| Formula | System | Theory | Remark | Quadrupole coupling C_Q of ¹⁷O [MHz] |
|---|---|---|---|---|
| amorphous InGaZnO4 cooled from the melt at 270 K/ps | O atom (bonded to 1 In and 2 Ga; 2.91 Å from the defect) at an O vacancy holding two H (charge +2; as one H on metal and a hydroxyl; the missing O was bonded to 2 In and 2 Ga; nearest metals Ga at 1.8 Å, In at 2.0 Å, Ga at 2.4 Å, In at 2.6 Å and In at 3.7 Å) | LAK on r2SCAN geometries | such values missed their lab check; a learned potential made the glass | 4.73 |